{"compound": "SiHCl₃ adsorbed on F-precovered (11.7 nm⁻²) Si-terminated NbSi₂(101̄2)", "system": "supercell area of 1.53 nm²", "method": "rev-vdW-DF2", "remark": "the surface itself rearranges; the layer rearranges into a lower form than its reference; may include a further rebuilding of the surface", "total net Bader charge summed over the adsorbate atoms [e]": 0.03, "ΔΦ_ads [eV]": 0.03, "highest harmonic vibrational frequency of the adsorbate [cm⁻¹]": 2217}
{"compound": "SiH₂CH₃ on Si-terminated PtSi(011) (cell axes b < a < c) pre-covered with 15.8 Si/nm²", "system": "supercell area of 1.58 nm²", "method": "rev-vdW-DF2", "remark": "the surface itself rearranges; the layer rearranges into a lower form than its reference; the search may have missed a lower arrangement of the layer", "total net Bader charge summed over the adsorbate atoms [e]": 0.19, "ΔΦ_ads [eV]": -0.06, "highest harmonic vibrational frequency of the adsorbate [cm⁻¹]": 3020}
{"compound": "Ru(CH₃C(CH)C(CH₂)CH₃) bound to the mixed Al–Ru termination of RuAl(110)", "method": "rev-vdW-DF2", "remark": "some starts fell apart, so it may be short-lived", "total net Bader charge summed over the adsorbate atoms [e]": -1.08, "ΔΦ upon adsorption (1 adsorbate per 1.01 nm²) [eV]": -0.68, "highest harmonic vibrational frequency of the adsorbate [cm⁻¹]": 3035}
{"compound": "Sc(N(CH3)2)3 adsorbed on Al/Sc-terminated Al3Sc(111) precovered with 6.9 CH3 per nm²", "system": "2.03 nm² cell", "method": "rev-vdW-DF2", "total net Bader charge summed over the adsorbate atoms [e]": -0.02, "ΔΦ_ads [eV]": 0.27, "highest harmonic vibrational frequency of the adsorbate [cm⁻¹]": 2983}
{"compound": "O2 adsorbed on bare tetragonal W2N(001), of the β-Mo2N type", "system": "coverage 0.68 per nm², intact", "method": "r2SCAN+rVV10", "remark": "the program warned about an electronic state; the surface is metastable, as it has a lower form; at best metastable, as a reacted form is lower in r2SCAN+rVV10", "q_ads (Bader, net) [e]": -1.15, "change in work function on adsorption (ΔΦ) [eV]": 0.32, "modulus of the adsorbate's Hirshfeld-projected spin magnetic moment [Bohr magnetons]": 0.00}
{"compound": "CH2OH adsorbed on Rh(111) precovered with 1.9 (Cp) per nm²", "system": "1.57 nm² cell", "method": "rev-vdW-DF2", "total net Bader charge summed over the adsorbate atoms [e]": -0.15, "ΔΦ_ads [eV]": -0.09, "highest harmonic vibrational frequency of the adsorbate [cm⁻¹]": 3441}
{"compound": "BCl₃/SrO-terminated tetragonal SrTiO₃(001) (clean)", "system": "molecular adsorbate, areal density 0.83 nm⁻²", "method": "r2SCAN+rVV10", "remark": "the real surface's reconstruction is left out", "q_ads (Bader, net) [e]": -0.10, "adsorbate-induced shift of the vacuum level [eV]": 1.60}
{"compound": "adsorbed Si(CH₃)₃ on θ-CuAl₂(101) with mixed Al/Cu termination", "method": "rev-vdW-DF2", "total net Bader charge summed over the adsorbate atoms [e]": -0.11, "ΔΦ upon adsorption (1 adsorbate per 1.41 nm²) [eV]": -0.27, "highest harmonic vibrational frequency of the adsorbate [cm⁻¹]": 3013}
{"compound": "Si₂H₆ adsorbed on Si-terminated RhSi(011) (MnP type, axes b < a < c) carrying 12.6 preadsorbed Si per nm²", "system": "supercell area of 1.58 nm²", "method": "rev-vdW-DF2", "remark": "the search may have missed a lower arrangement of the layer", "total net Bader charge summed over the adsorbate atoms [e]": -0.05, "ΔΦ_ads [eV]": -0.01, "highest harmonic vibrational frequency of the adsorbate [cm⁻¹]": 2153}
{"compound": "TaCl adsorbed on Al-terminated Al₃Ta(110) with 17.2 × 10¹⁴ atoms/cm² of predeposited Al", "system": "supercell area of 1.4 nm²", "method": "rev-vdW-DF2", "remark": "the surface itself rearranges", "total net Bader charge summed over the adsorbate atoms [e]": -0.77, "ΔΦ_ads [eV]": 0.32, "highest harmonic vibrational frequency of the adsorbate [cm⁻¹]": 364}
{"compound": "SiHOCH(CH₃)₂ on the Si/Ti-terminated C54 TiSi₂(131) surface (a < b < c setting)", "method": "rev-vdW-DF2", "total net Bader charge summed over the adsorbate atoms [e]": -0.33, "ΔΦ upon adsorption (1 adsorbate per 1.11 nm²) [eV]": -0.51, "highest harmonic vibrational frequency of the adsorbate [cm⁻¹]": 3019}
{"compound": "Ru(cyclo[C(CH₂CH₂)CHCHCHCHCH])/Ru(101̄5) with a preadsorbed O coverage of 13.3 atoms nm⁻²", "system": "supercell area of 1.35 nm²", "method": "rev-vdW-DF2", "remark": "the layer rearranges into a higher form than its reference, and a lower one may exist; the search may have missed a lower arrangement of the layer", "total net Bader charge summed over the adsorbate atoms [e]": 1.19, "ΔΦ_ads [eV]": -1.13, "highest harmonic vibrational frequency of the adsorbate [cm⁻¹]": 3104}
{"compound": "MgCp2 adsorbed on bare GaAs(110)", "system": "molecular adsorbate, areal density 0.74 nm⁻²", "method": "r2SCAN+rVV10", "remark": "partly dissociated, with a bond stretched by over 18%", "q_ads (Bader, net) [e]": 0.22, "adsorbate-induced shift of the vacuum level [eV]": -0.36}
{"compound": "CH2CHCHC adsorbed on Co(0001)", "method": "rev-vdW-DF2", "total net Bader charge summed over the adsorbate atoms [e]": -0.77, "ΔΦ upon adsorption (1 adsorbate per 0.85 nm²) [eV]": -0.68, "highest harmonic vibrational frequency of the adsorbate [cm⁻¹]": 3034}
{"compound": "Zr(C2H5)Br3 adsorbed on Al-terminated D023-ZrAl3(110)", "method": "rev-vdW-DF2", "total net Bader charge summed over the adsorbate atoms [e]": -1.41, "ΔΦ upon adsorption (1 adsorbate per 1.47 nm²) [eV]": -0.04, "highest harmonic vibrational frequency of the adsorbate [cm⁻¹]": 2997}
{"compound": "SiH₃* on Ir(211) at an acac precoverage of 1.6 nm⁻²", "system": "1.82 nm² cell, acac: acetylacetonate", "method": "rev-vdW-DF2", "remark": "a bond is so stretched that an adsorbate may be little more than its pieces; the layer rearranges into a higher form than its reference, and a lower one may exist; an adsorbed state may be short-lived; the layer has a lower arrangement that the search missed; the search may have missed a lower arrangement of the layer", "total net Bader charge summed over the adsorbate atoms [e]": 0.55, "ΔΦ_ads [eV]": -0.16, "highest harmonic vibrational frequency of the adsorbate [cm⁻¹]": 2120}
{"compound": "Co(CO)2 adsorbed on Al/Co-terminated CoAl(110) precovered with 13.2 Al per nm²", "system": "0.91 nm² cell", "method": "rev-vdW-DF2", "total net Bader charge summed over the adsorbate atoms [e]": -1.84, "ΔΦ_ads [eV]": 0.26, "highest harmonic vibrational frequency of the adsorbate [cm⁻¹]": 1924}
{"compound": "atomic O adsorbed on Mo(321) precovered with 13.2 O per nm²", "system": "1.67 nm² cell", "method": "rev-vdW-DF2", "remark": "the layer rearranges into a lower form than its reference", "total net Bader charge summed over the adsorbate atoms [e]": -0.99, "ΔΦ_ads [eV]": 0.08, "highest harmonic vibrational frequency of the adsorbate [cm⁻¹]": 568}
{"compound": "AlI₃ adsorbed on Cl-precovered (10.0 nm⁻²) Al-terminated Al₃Ti(110)", "system": "supercell area of 1.4 nm²", "method": "rev-vdW-DF2", "remark": "the surface itself rearranges; the layer has a lower arrangement that the search missed; may include a further rebuilding of the surface", "total net Bader charge summed over the adsorbate atoms [e]": 0.08, "ΔΦ_ads [eV]": 0.73, "highest harmonic vibrational frequency of the adsorbate [cm⁻¹]": 371}
{"compound": "SiH₂I₂/N(CH₃)₂-covered tetragonal MoSi₂(112) (Si-terminated, 4.0 N(CH₃)₂/nm²)", "system": "supercell area of 1.24 nm²", "method": "rev-vdW-DF2", "total net Bader charge summed over the adsorbate atoms [e]": 0.01, "ΔΦ_ads [eV]": 0.23, "highest harmonic vibrational frequency of the adsorbate [cm⁻¹]": 2186}
{"compound": "TaF₅/TaSi₂(101̄2) (Si termination, N(CH₃)₂ precoverage 3.9 nm⁻²)", "system": "supercell area of 1.53 nm²", "method": "rev-vdW-DF2", "total net Bader charge summed over the adsorbate atoms [e]": -0.14, "ΔΦ_ads [eV]": 0.44, "highest harmonic vibrational frequency of the adsorbate [cm⁻¹]": 682}
{"compound": "SiH₃Cl on Co/Si-terminated CoSi(100) with 3.4 preadsorbed CO per nm²", "system": "supercell area of 1.17 nm²", "method": "rev-vdW-DF2", "remark": "it may split as it lands", "total net Bader charge summed over the adsorbate atoms [e]": -0.13, "ΔΦ_ads [eV]": -0.02, "highest harmonic vibrational frequency of the adsorbate [cm⁻¹]": 2136}
{"compound": "SiH₂Cl₂ on β-Si₃N₄(0001) with 6.0 Si-H and 6.0 NH per nm²", "system": "molecular adsorbate, areal density 0.67 nm⁻²", "method": "r2SCAN+rVV10", "q_ads (Bader, net) [e]": -0.02, "adsorbate-induced shift of the vacuum level [eV]": 0.24}
{"compound": "H₂ adsorbed on Si-terminated Mo₃Si(110) with 14.8 × 10¹⁴ atoms/cm² of predeposited Si", "system": "supercell area of 1.35 nm²", "method": "rev-vdW-DF2", "remark": "the layer has a lower arrangement that the search missed", "total net Bader charge summed over the adsorbate atoms [e]": -0.01, "ΔΦ_ads [eV]": 0.00, "highest harmonic vibrational frequency of the adsorbate [cm⁻¹]": 4261}